Computed values

## tetragonal ScZrAu₆ [P4/mmm]
PET-OMat-S (machine-learned potential) results
formation energy: -0.37 eV per atom

## B3AlN3As [Pm]
DFT (LDA) results
volume: 9.8 Å³ per atom

## CaP [P-6m2]
PET-MAD-S 1.6 (machine-learned potential) results
volume: 24.2 Å³ per atom

## chalcopyrite ZnSnP₂ [I4̄2d]
DFT-PBEsol results
remark: without LO-TO splitting
highest zone-center phonon: 350 cm⁻¹

## hexagonal NaBaP [P6̄2m]
DFT (LDA) results
hole mass (harmonic mean over directions): 0.275 m_e

## RbKAgSb [Ama2]
rev-vdW-DF2 results
energy of mixing from Rb2AgSb and K2AgSb in the Cmcm structure: 4.916 meV/atom

## rhombohedral Mg₄SeTe₃ [R3m]
MACE-MPA-0 (machine-learned potential) results
volume: 32.4 Å³ per atom

## cubic Rh₇Pt [Fm3̄m]
LDA+SOC results
remark: doubtful: it includes the strain energy of another functional's geometry
formation energy: 0.01 eV per atom